Simulation summary

transition-state theory on rev-vdW-DF2//r²SCAN+rVV10 (no better than guessing on published processes) predicts that the initial uptake of Mo(CO)6 after the inhibitor acetylacetone (enol) (100 Pa; a layer with a one-molecule gap in each cell wherever it stays) on bare Mo(110) surface relative to amorphous SiO2 with 4.1 OH nm⁻² (precursor partial pressure 10 Pa) (remark: this method missed its lab check on sticking probabilities; first steps on ideal surfaces, not a film's selectivity; one patch of a glass that a learned potential made; the slab has a lower form; this approach missed its lab check on selectivity; uptake on Mo(110) is rough) has a log10 of the ratio of the uptake rate on Mo(110) to that on SiO2 at 150 °C of 10.7, a log10 of the ratio of the uptake rate on Mo(110) to that on SiO2 at 250 °C of 8.2 and a log10 of the ratio of the uptake rate on Mo(110) to that on SiO2 at 350 °C of 6.4.